Simulation summary

| Formula | Space group | System | Functional | Remark | Result |
|---|---|---|---|---|---|
| Al2 Hf1 Sc4(0001) surface | No. 166 | 14.5 Å thick layer | optB88-vdW | - | N(E) within ~0.2 eV of E_F 1.301 states/eV per atom |
| Si2CSn | Fmm2 | (100) surface, 12.8 Å film | vdW-DF2 | doubtful: it includes the strain energy of another functional's geometry | surface energy γ 0.77 J m-2 |
| Al2 Mo1 Ti1 | No. 44 | - | DFT-PBEsol | - | calculated band gap 0.00 eV |
| TaMo3S7Te | P3m1 | P substituting for S (site 1 of 7), 1 in 28 | HSE06+D3(BJ) | - | N(E) within ~0.4 eV of E_F 0.188 states/eV per atom |
| C3 N2 Ti8 | No. 12 | neutral carbon monovacancy (site 1 of 2), relative to the pure elements, supercell of 26 atoms | r²SCAN+rVV10 | - | defect formation enthalpy ΔH_f 2.73 eV |
| Mo1 Nb1 Te8 W2 | No. 25 | - | DFT (LDA) | doubtful: the average over energy may be far from the value at the Fermi level itself, and can even change the other way | N(E) within ~0.4 eV of E_F 0.382 states/eV per atom |
| Al4 Ga3 Sr2 Zn1 | No. 115 | gold substitutional on gallium (4-fold site), 1 of 12 replaced | TM | - | N(E) within ~0.4 eV of E_F 0.272 states/eV per atom |
| CeRuSn | C2/m | (001) surface, 14.4 Å film | DFT-PBEsol | - | N(E) within ~0.2 eV of E_F 1.185 states/eV per atom |